r2SCAN meta-GGA predicts that Ti3Ta4Nb4 in No. 12 has a states at the Fermi level of 1.45 per eV per atom.
r2SCAN meta-GGA predicts that Pd3Cu3Au2 in No. 47 has a states at the Fermi level of 0.36 per eV per atom.
r2SCAN+rVV10 predicts that Y5GaTe5 in C2/m has a states at the Fermi level of 0.11 per eV per atom.
r2SCAN meta-GGA gives Eu2Zn2P3 in C2/m a states at the Fermi level of 0.13 per eV per atom.